Crystal & System & Functional & Remark & Result \\
\hline
bare TiN(100) & reaction [C6H5N]H* + NiCp2 → [C6H5N]Ni(C5H5)* + CpH (NiCp2 = bis(cyclopentadienyl)nickel) at a full inhibitor layer of aniline (bound by aniline → C6H6N* + ½ H2; 4.5 per nm²), less one molecule per cell,, 1.78 nm² cell & r2SCAN+rVV10 & not checked against measurements & reaction energy (from the separated reactants to the separated products) 0.46 eV \\
amorphous HfO2 with 6.7 OH per nm², carrying the product of O-H* + Ru(cymene)(chd) → O-Ru(cymene)(chd·H)* & reaction Ru(cymene)(chd·H)* + H2 → RuH(cymene)(chd·H)* + H* (with that H on an atom that held the fragment), 1.19 nm² cell & optB88-vdW//r2SCAN+rVV10 & not checked against measurements; a product has no bond to the surface, and might desorb; one patch of a glass that a learned potential made; other bonds change too & reaction energy (from the separated reactants to the adsorbed products) -0.42 eV \\
amorphous MoO3 with 4.1 OH per nm² (a model of molybdenum's native oxide) & reaction [C2H5O]* + Ru(EtCp)2 → EtCp* + [C2H5O]Ru(EtCp) (Ru(EtCp)2 = bis(ethylcyclopentadienyl)ruthenium) at a full inhibitor layer of ethanol (bound by EtOH + OH* → C2H5O* + H2O; 3.4 per nm²), 1.46 nm² cell & r2SCAN+rVV10 & not checked against measurements; one patch of a glass that a learned potential made & reaction energy (from the separated reactants to the separated products) 2.38 eV \\
bare Cu(111) & reaction Ru(tmm)(CO)3 → Ru(tmm)(CO)2* + CO* (Ru(tmm)(CO)3 = tricarbonyl(trimethylenemethane)ruthenium) at a full inhibitor layer of isopropanol (bound by iPrOH → C3H7O* + ½ H2; 3.4 per nm²), 1.48 nm² cell & r2SCAN+rVV10 & not checked against measurements; the inhibitors move aside, over an unknown barrier & reaction energy (from the separated reactants to the adsorbed products) 0.28 eV \\
methylated a-SiO2 (SiOCH model) with 2.8 Si-CH3 and 1.4 OH per nm² & reaction O-[C3H9Si]* + Cu(hfac)2 → O-Cu(hfac)* + [C3H9Si]hfac (Cu(hfac)2 = bis(hexafluoroacetylacetonato)copper) at a full inhibitor layer of (dimethylamino)trimethylsilane (bound by SiMe3(NMe2) + H* → SiC3H9* + C2H7N; 0.7 per nm²), 1.45 nm² of surface per supercell & ωB97M-V//r2SCAN+rVV10 & not checked against measurements; one patch of a glass that a learned potential made; the slab may have a lower form & reaction energy (from the separated reactants to the adsorbed products) 0.09 eV; reaction energy (from the separated reactants to the separated products) 1.19 eV \\
pristine W(110) & reaction AlMe2(OiPr) → AlMe(OiPr)* + Me* (AlMe2(OiPr) = isopropoxodimethylaluminium) at a full inhibitor layer of aniline (bound by aniline → C6H6N* + ½ H2; 2.7 per nm²), 1.48 nm² of surface per supercell & rev-vdW-DF2//r2SCAN+rVV10 & not checked against measurements; the inhibitors move aside, over an unknown barrier & reaction energy (from the separated reactants to the adsorbed products) -0.28 eV \\
Cl/NH-terminated β-Si3N4(0001) (6.0 Cl nm⁻², 6.0 NH nm⁻²) & reaction Cl* + HfCp(NMe2)3 → NMe2* + Hf(C5H5)Cl(NMe2)2 (HfCp(NMe2)3 = (cyclopentadienyl)tris(dimethylamido)hafnium), 1.50 nm² of surface per supercell & ωB97M-V//r2SCAN+rVV10 & not checked against measurements & reaction energy (from the separated reactants to the adsorbed products) -1.46 eV; reaction energy (from the separated reactants to the separated products) -0.92 eV; desorption energy of the gaseous product 0.54 eV \\